Computed values

[HISS] m-hafnia, Co_Hf center, net spin 4 μB at charge +1 and 5 μB at charge 0, in a metastable form at charge +1 (remark: the same atoms are lower as another defect; may be a broken-symmetry spin state; the host itself traps this carrier about as well; this method missed its lab check): donor level (+/0) above Ev = 0.80 eV, donor level (+/0) below Ec = 5.77 eV
[DD-RSH-CAM] ZnInGaO4 in R3m, P on O's site, on the 3a site with 3 Ga neighbours at a mean 1.91 Å (remark: a lower state may be missing; the host's gap may be too wide; this method missed its lab check): transition level (+/-) above Ev = 4.07 eV, transition level (+/-) below Ec = 0.40 eV
[HSE06 hybrid DFT] vacancy–substitutional complex V_Te–Re_Mo in a freestanding 2H-MoTe2 sheet (remark: such values missed their lab check): donor level (+/0) above Ev = 0.30 eV, donor level (+/0) below Ec = 1.27 eV, defect level ε(+1/0) with respect to the vacuum level = -4.91 eV, acceptor level (0/-) above Ev = 1.11 eV, acceptor level (0/-) below Ec = 0.46 eV, defect level ε(0/-1) with respect to the vacuum level = -4.11 eV
[HSE06 hybrid DFT] GaAl7N8 in Cm, W on Al's site, an ordered alloy, on the 4b site with 4 N neighbours at a mean 1.89 Å (remark: spin-orbit coupling matters here, and is left out; less sure for a partly filled d or f shell; a charge may not be stable; the host's gap may be too narrow): acceptor level (0/-) above Ev = 4.85 eV, acceptor level (0/-) below Ec = 0.38 eV, double acceptor level (-/2-) above Ev = 4.94 eV, double acceptor level (-/2-) below Ec = 0.29 eV
[DD-RSH-CAM] corundum (aluminum oxide), As_Al center (remark: the host's gap may be too wide): transition level (2+/0) above Ev = 5.21 eV, transition level (2+/0) below Ec = 4.77 eV, acceptor level (0/-) above Ev = 7.17 eV, acceptor level (0/-) below Ec = 2.81 eV, double acceptor level (-/2-) above Ev = 7.63 eV, double acceptor level (-/2-) below Ec = 2.35 eV
[r2SCAN+rVV10 + SOC] substitutional Re on the Mo site with an adjacent H adatom in freestanding single-layer 2H-MoSe2 (remark: the same atoms are lower as another defect; such values missed their lab check): double donor level (2+/+) above Ev = -0.17 eV, double donor level (2+/+) below Ec = 1.63 eV, defect level ε(+2/+1) with respect to the vacuum level = -5.65 eV, donor level (+/0) above Ev = 0.28 eV, donor level (+/0) below Ec = 1.18 eV, defect level ε(+1/0) with respect to the vacuum level = -5.20 eV
[r2SCAN meta-GGA] diamond cubic Si in Fd-3m, Al on Si's site next to interstitial Ni, in its lowest form at each charge: acceptor level (0/-) above Ev = 0.40 eV, ∂(ε(0/-1) − E_VBM)/∂P = -11 meV/GPa, pressure coefficient of the (0/-1) transition level relative to the conduction band, as depth below the CBM = -7 meV/GPa
[DD-RSH-CAM] cubic STO, Cr_i center (remark: a lower state may be missing; less sure for a partly filled d or f shell; this method missed its lab check): transition level (4+/3+) above Ev = 1.35 eV, transition level (4+/3+) below Ec = 2.92 eV, triple donor level (3+/2+) above Ev = 1.84 eV, triple donor level (3+/2+) below Ec = 2.43 eV